Computed values

Formula  Case  Method  Remark  Integrated spin magnetization in the atom's Voronoi volume [electrons]
monoclinic HfO2  Zr on the Hf site paired with C on the O site (Zr_Hf–C_O), charge -1, spin 1/2, on the O site with 4 Hf at a mean 2.20 Å, about C1 symmetry, nucleus: Hf with 6 O at 2.04 to 2.27 Å and 1 C at 2.27 Å, 2.27 Å from the atom with the most spin  PBEsol on HSE06 geometries  this charge is never the stable one  0.076
4H-SiC  interstitial F atom paired with Be on the Si site (F_i–Be_Si), 4H polytype, charge 0, spin 1/2, on the hexagonal site of Si, about Cs symmetry, nucleus: Si with 4 C at 1.88 to 1.89 Å, 4.54 Å from the atom with the most spin  DD-PBE0 on HSE06 geometries  -  0.009